First-principles data

Q: What does r²SCAN give for a Fe substitutional on Ru in ruthenium monosilicide (No. 221) (Δμi ≤ 0 and vacancy E_f ≥ 0 as the only bounds on the rich limits, no limits from other compounds) (remark: not checked against measurements)?
A: The solution energy (Ru-rich, Fe from bulk Fe) is 0.10 eV and the solution energy (Si-rich, Fe from bulk Fe) is -0.17 eV.

Q: What does harmonic transition-state theory on optB88-vdW//rev-vdW-DF2 give for the elementary step Si2H6* → SiH3SiH2* + H* on the Ni/Si-terminated NiSi(111) surface precovered by 0.6 iPr-dad nm⁻² (1.54 nm² cell, iPr-dad: 1,4-diisopropyl-1,4-diazabutadiene) (remark: the same calculation in rev-vdW-DF2 missed its lab check on clean surfaces' barriers; an adsorbed state may be short-lived)?
A: The log10 of the forward rate constant in s⁻¹ (200 °C) is 12.8, the log10 of the forward rate constant in s⁻¹ (300 °C) is 12.8 and the log10 of the forward rate constant in s⁻¹ (400 °C) is 12.9.

Task: estimate the r2SCAN on HSE06 geometries result for Sc on Zr's site next to Ta on Zr's site in monoclinic ZrO2 (P21/c) (charge -1, spin 1/2, about C1 symmetry, nucleus: Zr with 7 O at 2.05 to 2.28 Å, 3.45 Å from the atom with the most spin) (remark: hardly checked against measurements for such a metal; the isotropic part is numerically unsure by about 3 MHz; the isotropic part lacks core polarization; in a test radical the isotropic part was over 25% off the all-electron value).
Answer: isotropic ⁹¹Zr hyperfine coupling a -9.89 MHz

Q: What does DD-PBE0 on HSE06 geometries give for a Nb substitutional on Al in alpha-alumina (charge +1, spin 1/2, about C1 symmetry, nucleus: Al with 6 O at 1.84 to 1.99 Å, 3.54 Å from the atom with the most spin) (remark: the isotropic part lacks core polarization)?
A: The isotropic ²⁷Al hyperfine coupling a is 18.1 MHz and the axial ²⁷Al hyperfine coupling b (A∥ = a + 2b) is 1.50 MHz.

Task: estimate the ωB97X-D3(BJ) result for the protolytic elimination of H2 from GeH4 + CH3CH2OH to form GeH3OCH2CH3 in the gas phase.
Answer: activation entropy at 298 K and 1 bar (from separated reactants, singlet path) -132.9 J/(mol K) and zero-point contribution to the activation enthalpy (from separated reactants, singlet path) -6.2 kJ/mol

Q: What does r2SCAN+rVV10 give for a gain peak (mostly the C-H stretch of CH2 bonded to C and N; the lower in wavenumber of 2 such) in the infrared difference spectrum (after less before, reacting groups only, field normal to the surface, 20 cm-1 line width) of the step Ge-H* + Hf(NEtMe)4 → Ge-NEtMe* + HfH(NEtMe)3 on Ge(100)-(2×1), with one H on each dimer atom (1.3 nm² cell) (remark: the product may have lower forms)?
A: The harmonic wavenumber is 2886 cm-1.

Task: estimate the r2SCAN on r2SCAN+rVV10 geometries result for an F atom (bonded to Cl, and to Hf of the surface; F-Cl 1.93 Å, F-surface Hf 2.20 Å) of intact adsorbed ClF3 on bare (-111) surface of monoclinic HfO2 (0.76 nm⁻² coverage) (remark: at best metastable, as a reacted form is lower; less sure, as electrons probably drifted into a level that the hole pulls down).
Answer: Bader charge of F (with the core hole, counting its charge) 0.02 e and adsorbate's gain of Bader electrons with the core hole (which overstates the charge transfer) 0.33

Q: What does DD-PBE0 on HSE06 geometries give for a P vacancy defect adjacent to a Mg substitutional on Ga in gallium phosphide (charge -1, spin 1/2, about Cs symmetry, nucleus: Ga with 3 P at 2.38 to 2.46 Å, 3.62 Å from the atom with the most spin, mean of 2 alike)?
A: The net spin on the atom (in its Voronoi cell) is 0.062 electrons.

Q: What does rev-vdW-DF2 on r2SCAN+rVV10 geometries give for the reaction Ga-O + CH3OH → Ga-OCH3 + H-O of one molecule with one Ga-O bond in a-InGaZnO4 (one 1.84 Å bond screened for low product energy, nearest neighbours 4 O for the attacked Ga and 2 Ga plus 1 Zn for the leaving O, whose remaining bonds lie 111° and 123° from this one) (remark: the same calculation in r2SCAN+rVV10 missed its lab check on reaction energies; a learned potential made the glass; other bonds change too; the search is unsure in glasses with a metal)?
A: The reaction energy (from the free gas and the empty glass, negative if favourable) is 0.36 eV.

Q: What does r²SCAN give for an O atom (bonded to 1 In and 2 Ga; 3.77 Å from the defect) at interstitial H (charge -1; as a hydroxyl; nearest metals Ga at 2.3 Å, Ga at 2.4 Å, In at 2.7 Å, In at 2.8 Å and In at 3.0 Å) in In-Ga-Zn oxide (amorphous, 2:3:1 metal atomic ratio) (remark: such values missed their lab check; a learned potential made the glass; metals trap two of the electrons, and in HSE06 such forms are almost never as stable as charge +1; includes a lasting rearrangement of the glass)?
A: The quadrupole coupling C_Q of ¹⁷O is 4.21 MHz and the field-gradient asymmetry η is 0.86.

Task: estimate the CCSD(T)//ωB97X-D3(BJ) result for the gas-phase dissociative ionization e⁻ + SbH2(OSiMe3) → SbH(OSiMe3)⁺ + H + 2 e⁻ (remark: not checked against measurements).
Answer: thermochemical threshold energy at 0 K 10.22 eV

Q: What does r²SCAN give for an In atom (bonded to 5 O and 1 H; to 5 O without the defect; 2.01 Å from the defect) at interstitial H (charge -1; as H on metal; nearest metals Zn at 1.6 Å, In at 2.0 Å, Zn at 2.7 Å, Zn at 2.8 Å and Zn at 3.1 Å) in In-Ga-Zn oxide (amorphous, 4:2:3 metal atomic ratio) (remark: not checked against measurements; a learned potential made the glass; usually not the lowest form at this charge; includes a lasting rearrangement of the glass; without the cell's charged background, about 0.2 eV higher per unit of positive charge; with the core hole its sign may differ)?
A: The initial-state In 1s binding-energy shift (relative to its element's mean in the defect-free film) is -0.54 eV and the initial-state In 1s binding-energy shift (relative to the same atom without the defect) is -0.36 eV.

Q: What does harmonic transition-state theory on r2SCAN+rVV10//rev-vdW-DF2 give for Al(CH3CH(CH2)CH3)3* → Al(CH3CH(CH2)CH3)2* + CH3CH(CH2)CH3* on Al/Ni-terminated NiAl(110) with 1.8 CH2CHCH2 nm⁻² preadsorbed (periodic surface cell of 1.64 square nanometres) (remark: the same calculation in rev-vdW-DF2 missed its lab check on clean surfaces' barriers; the barrier may be too high, as the path starts above the reactants' lowest state; the saddle has no imaginary mode on a rigid slab; the layer rearranges into a higher form than its reference, and a lower one may exist; may be too fast, as any rise to the separated fragments isn't counted)?
A: The log10 of the forward rate constant in s⁻¹ (200 °C) is 7.0, the log10 of the forward rate constant in s⁻¹ (300 °C) is 7.8 and the log10 of the forward rate constant in s⁻¹ (400 °C) is 8.4.

Q: What does r2SCAN on HSE06 geometries give for a Zn substitutional on Ga adjacent to an As substitutional on N in gallium nitride (charge 0, spin 1/2, about Cs symmetry, nucleus: Ga with 3 N at 1.92 to 1.93 Å and 1 As at 2.29 Å, 2.29 Å from the atom with the most spin) (remark: the isotropic part lacks core polarization; in a test radical the isotropic part was over 25% off the all-electron value)?
A: The isotropic ⁶⁹Ga hyperfine coupling a is -41.1 MHz and the axial ⁶⁹Ga hyperfine coupling b (A∥ = a + 2b) is 2.89 MHz.

Q: What does CCSD(T) with measured sublimation enthalpies and rev-vdW-DF2's formation energy of the solid give for the reaction Ti(N(CH3)2)3Cp(g) + SiH3CH3(g) → TiSi(s) + 3 CH3NCH2(g) + 5/2 C2H4(g) + CH4(g)?
A: The reaction enthalpy at 298 K is 3.46 eV.

Task: estimate the r²SCAN result for decohesion at a (0001) layer of platinum atoms substituting for ruthenium in ruthenium (No. 194) (Pt coverage 3.95 atoms nm⁻² or 1 per 4 primitive 1×1 cells, no net cell charge, cleavage through a 2.13 Å interlayer gap).
Answer: rigid separation energy (at a rigid opening of 2.2 Å) 4.935 J/m² and rigid separation energy (rigidly separated, far apart) 5.361 J/m²

Task: estimate the r2SCAN+rVV10 on rescaled PBEsol geometries result for atomic chlorine adsorbed on the (111) surface of aluminum (No. 225) (unreconstructed stepped (332) surface with 13.1 Å wide terraces separated by close-packed, {111}-microfaceted B steps, one Cl every 8.5 Å along the step direction) (remark: this method missed its lab check).
Answer: binding energy to the step (from its best terrace site to its best step site, positive if it gathers at steps) 0.39 eV, change in the step energy per length (on moving the Cl from the terrace to the step) -46 meV/Å, log10 of the ratio of its best step site's occupancy to its best terrace site's (dilute Boltzmann estimate at 25 °C) 6.6, log10 of the ratio of its best step site's occupancy to its best terrace site's (dilute Boltzmann estimate at 200 °C) 4.2 and log10 of the ratio of its best step site's occupancy to its best terrace site's (dilute Boltzmann estimate at 400 °C) 2.9

Q: What does r²SCAN give for an Os substitutional on Si in titanium disilicide (No. 63) (lowest-energy inequivalent site)?
A: The Bader charge of Os is -1.39 e, the magnetic moment of Os is 0 μB, the relaxation volume is 3.8 Å³, the shortest Os-Si distance is 2.48 Å and the shortest Os-Ti distance is 2.58 Å.

Q: What does harmonic transition-state theory on rev-vdW-DF2 give for the reaction O2* → 2 O* on Ir(211) precovered with 1.6 (MeCp) per nm² (1.82 nm² cell) (remark: this method missed its lab check on clean surfaces' barriers; an adsorbed state may be short-lived; no saddle was found on the path)?
A: The log10 of the forward rate constant in s⁻¹ (200 °C) is 12.9, the log10 of the forward rate constant in s⁻¹ (300 °C) is 13.0 and the log10 of the forward rate constant in s⁻¹ (400 °C) is 13.0.

Q: What does DD-r2SCAN give for a Sn substitutional on In adjacent to an O substitutional on P in indium phosphide (lowest-energy structure taken separately for each charge) (remark: the pair may not be bound)?
A: The transition level above valence band (+2/0) is 0.45 eV, the pressure coefficient of the transition level's height above the valence band (+2/0) is -25 meV/GPa and the pressure coefficient of the transition level's depth below the conduction band (+2/0) is 113 meV/GPa.

Task: estimate the r2SCAN+rVV10 result for a bilayer of GaSe-type Ga2SSe (S-Ga-Ga-Se from the bottom) on ZrS2 sliding from AbC AbbA to AbC BccB stacking (sites lettered from the bottom, anions in capitals, strained to a common lattice) (remark: not checked against measurements; the shear stress is rough).
Answer: peak interlayer shear stress (out of AbC AbbA stacking) 391 MPa

Task: estimate the r²SCAN result for an O vacancy with added H near the interface of amorphous Al2O3 on β-Ga2O3(-201) (at a depth of 3.1 Å in amorphous Al2O3 from interface 1) (remark: one site in one model; shallow levels aren't counted; the passivant doesn't stay bonded at the defect; includes a wider rearrangement of the stack; its depth differs with its charge).
Answer: stable charge with the Fermi level at the VBM of β-Ga2O3 3 e and stable charge with the Fermi level at the CBM of β-Ga2O3 1 e

Task: estimate the HSE06 on r2SCAN geometries result for an O atom (bonded to 4 In; 2.37 Å from the defect) at an O vacancy holding one H (charge +1; as H on metal; the missing O was bonded to 4 In and 1 Zn; nearest metals Zn at 2.1 Å, In at 2.3 Å, In at 2.3 Å, In at 2.5 Å and In at 2.7 Å) in amorphous In-Zn oxide (In:Zn = 2:1) (remark: such values missed their lab check; a learned potential made the glass).
Answer: quadrupole coupling C_Q of ¹⁷O 3.42 MHz

Q: What does r2SCAN+rVV10 give for a short-circuited capacitor of tetragonal P4mm PbTiO3 (001) between a SrO-terminated SrRuO3(001) bottom electrode and an Al(001) top electrode (17 cation planes thick, ending in TiO2, cubic perovskite SrRuO3 and fcc Al strained to fit the film, abrupt single-domain model, polarized away from the top interface, reached by spontaneous reversal from the opposite polarity, planes counted from the interface that the polarization points away from) (remark: not checked against measurements; an electrode reconstructed)?
A: The out-of-plane polar cation-anion offset in cation plane 7 is 0.33 Å, the out-of-plane polar cation-anion offset in cation plane 8 is 0.44 Å, the out-of-plane polar cation-anion offset in cation plane 9 is 0.32 Å, the out-of-plane polar cation-anion offset in cation plane 10 is 0.43 Å, the out-of-plane polar cation-anion offset in cation plane 11 is 0.31 Å and the out-of-plane polar cation-anion offset in cation plane 12 is 0.41 Å.